Simulation summary

At the PBEsol on HSE06 geometries level, a scandium–fluorine defect pair (Sc$_{Si}$–F$_{i}$) in 4H-SiC in P6$_{3}$mc, no. 186 (4H, quasi-cubic Si site, q = -1, S = 1/2, approx. C1 symmetry) (remark: this charge is never the stable one) shows a sum of C atomic spin populations of 0.81 electrons, a sum of F atomic spin populations of 0.02 electrons, a sum of Sc atomic spin populations of 0.10 electrons and a sum of Si atomic spin populations of 0.07 electrons.